First-principles data

- ordered SrHf0.5Zr0.5O3 [I4/m], -0.5% biaxial strain in the (001) plane: LDA effective mass of electrons 0.65 m₀
- Cs1 Li1 Mo1 S4 [F-43m]: r²SCAN effective mass of electrons 3.15 m₀
- Cs2 Pt3 S2 Se2 [Fmm2]: PBE (remark: doubtful) effective mass of electrons 1.06 m₀
- AlInGa2O6 [P-3m1], +1.5% biaxial strain in the (10-10) plane: PBEsol effective mass of electrons 0.22 m₀
- Mn2HfTiO6 [R3]: PBEsol effective mass of electrons 1.53 m₀
- ordered Ge0.25Si0.75O2 [Cmmm]: r²SCAN effective mass of electrons 0.42 m₀
- Sn2SiGe7C10 [C2], +0.75% shear strain between [100] and [001]: PBE effective mass of electrons 0.35 m₀
- Be1 Cd5 S3 Se3 [P3m1]: PBEsol effective mass of electrons 0.10 m₀
- Cd1 Te3 Zn2 [P3m1], -1% uniaxial strain along [1-100]: PBE effective mass of electrons 0.07 m₀
- ordered CaTi0.5Zr0.5O3 [P4/mmm]: mBJ effective mass of electrons 0.77 m₀
- c-ZrO2, at 10 GPa: PBE effective mass of electrons 0.77 m₀
- Cd1 O2 Sn1 [P4/nmm], on the lattice of MgSnO2: PBE+D3(BJ) (remark: doubtful) effective mass of electrons 0.45 m₀
- Be2AlN2Cl [P-6m2]: r²SCAN effective mass of electrons 0.56 m₀
- ordered CuIn0.5Al0.5O2 [P-3m1]: PBEsol effective mass of electrons 0.54 m₀
- As1 Cl1 Fe1 [Pmn21]: PBE effective mass of electrons 0.87 m₀
- ordered Sn0.875Ge0.125O [Cm]: LDA effective mass of electrons 0.30 m₀
- GeBiSbTe4 [R3m], -1.5% biaxial strain in the (0001) plane, other dimensions held: rev-vdW-DF2 (remark: doubtful: the gap is so narrow that the bands may be inverted) effective mass of electrons 0.11 m₀
- As2 Ga1 In2 P1 [Cm]: r²SCAN+D4 effective mass of electrons 0.05 m₀
- Pb2SnTiO6 [P4/mmm]: PBEsol (remark: doubtful) effective mass of electrons 0.70 m₀
- ordered In0.25Al0.75P0.5As0.5 [Pmm2], +1.6% uniaxial strain along [100], other dimensions held: PBEsol+D3 effective mass of electrons 0.33 m₀
- Ge2 Sc2 Se5, 2D form, -1% biaxial strain in its plane: LDA (remark: doubtful) effective mass of electrons 0.17 m₀
- Al1 Ga2 N3 [P3m1], +1.5% biaxial strain in the (0001) plane, other dimensions held: PBE effective mass of electrons 0.20 m₀
- K2CuAs [Cmcm], -2.25% biaxial strain in the (001) plane: PBEsol effective mass of electrons 0.28 m₀
- O6 Pb1 Sn2 Sr1 [Pmm2]: PBE effective mass of electrons 0.23 m₀
- La2YAl3O9 [P-3m1], +0.8% uniaxial strain along [11-20]: r²SCAN+D3(BJ)-ATM effective mass of electrons 0.53 m₀
- Hf1 O1 S3 Sn1 [Cm], +3.6% uniaxial strain along [010]: PBE (remark: doubtful) effective mass of electrons 0.39 m₀
- anhydrite (CaSO4), -2.4% biaxial strain in the (001) plane, other dimensions held: r²SCAN effective mass of electrons 0.53 m₀
- bixbyite Al2O3: LDA effective mass of electrons 0.38 m₀
- 3R-MoSSe [R3m]: PBE effective mass of electrons 0.57 m₀
- Cr1 Na1 O2 [C2/m], +3% uniaxial strain along [001], other dimensions held: r²SCAN effective mass of electrons 1.12 m₀
- Cd1 Ge1 O4 Zn1 [Imma], on the lattice of CdZnSnO4: PBE effective mass of electrons 0.15 m₀
- Ba2ZrPbO6 [P4/mmm], -1.5% uniaxial strain along [001]: GLLB-SC effective mass of electrons 0.27 m₀